compound & symmetry & system & method & remark & result \\
\hline
K2Sn2Se5S & P1 & - & optB88-vdW & doubtful: it includes the strain energy of another functional's geometry & formation energy from the elements -0.67 eV/atom \\
SiSTe & R$\bar{3}$m, rhombohedral & (0001) in-plane biaxial strain of -0.75% & r²SCAN+D3(BJ) & - & theoretical E$_{gap}$ 0.00 eV \\
ZrHfNbN3 & P3m1 & - & revTPSS & - & D(E) averaged from about 0.2 eV below to about 0.2 eV above E$_F$ 0.341 states/eV per atom \\
YInSc$_2$Al$_2$N$_6$ & Cm, monoclinic & under +1.5% shear between [001] and [010] & r2SCAN meta-GGA & - & static ε$_r$ 42.9 \\
BiRhI$_6$ & C2, monoclinic & - & HSE06+D3(BJ) & - & theoretical E$_{gap}$ 1.79 eV \\
LaYPtRh & Amm2 & - & optPBE-vdW & - & formation energy from the elements -1.06 eV/atom \\
Ir4Cu5Pd & P2/m & - & LAK & doubtful: it includes the strain energy of another functional's geometry & enthalpy of mixing ΔH$_{mix}$ from the R$\bar{3}$m end members Ir$_2$Pd$_3$ and Ir$_2$Cu$_3$ -36.52 meV/atom \\
BaCa$_2$Zn$_2$ & Cmmm, orthorhombic & - & GGA-PBEsol & - & lowest Γ-point phonon frequency excluding acoustic modes (imaginary reported as negative) 55.26 1/cm \\
Zr$_3$VCo$_2$ & Fmm2, orthorhombic & - & MACE-MPA-0 (machine-learned potential) & - & Hill shear modulus 25.64 GPa; E$_{Hill}$ 71.63 GPa; largest normal-mode wavenumber at the simulation cell's Brillouin-zone center 202.7 1/cm; Poisson's ratio ν$_H$ in the Hill approximation 0.397; polycrystalline longitudinal elastic wave velocity v$_l$ 4.579 km/s; v$_t$ (polycrystal) 1.896 km/s \\
ZrNbN$_2$ & Pmma, orthorhombic & - & SCAN & - & volume 11.4 A^3/atom \\
AgNi$_2$In & P6$_3$/mmc, hexagonal & - & r2SCAN meta-GGA & - & ρ$_{calc}$ 9.358 g/cm^3; average distance from each atom to its closest neighbor 2.490 Å; unit-cell parameter a 4.285 Å; cell parameter along the c axis 7.588 Å; mean bond length between the Ag site and its 6 nearest neighbours 2.571 Å \\
Mg2HfS3O & Cm & - & MACE-MPA-0 (machine-learned potential) & - & bulk elastic modulus 32 GPa \\
Co$_4$Pt$_2$Ni$_2$Al$_3$Si & Fmm2, orthorhombic & - & GGA-PBEsol & - & theoretical E$_{gap}$ 0.00 eV \\
MnPSe & Pmn2$_1$, orthorhombic & - & HISS & - & theoretical E$_{gap}$ 0.89 eV \\
ZrRuRhGa & F$\bar{4}$3m, cubic & - & HSE06 hybrid DFT & - & formation energy from the elements -1.03 eV/atom \\
Ba$_2$PdCuSb$_2$ & P$\bar{6}$m2, hexagonal & - & PET-OMAD-S (machine-learned potential) & - & bulk elastic modulus 50 GPa \\